Calculated properties

| compound | case | functional | result |
|---|---|---|---|
| corundum (Al2O3) | calcium–carbon complex (Ca_Al–C_Al), charge state -1, total spin 1/2, approximate point group C1 | DD-PBE0 on HSE06 geometries | spin population summed over all Al atoms 0.03 electrons; spin population summed over all C atoms 0.71 electrons; spin population summed over all Ca atoms 0.00 electrons; spin population summed over all O atoms 0.26 electrons |
| AlN | substitutional sodium on the aluminum site, charge state +1, total spin 3/2, approximate point group C3v | r2SCAN on HSE06 geometries | spin population summed over all Al atoms -0.01 electrons; spin population summed over all N atoms 2.94 electrons; spin population summed over all Na atoms 0.08 electrons |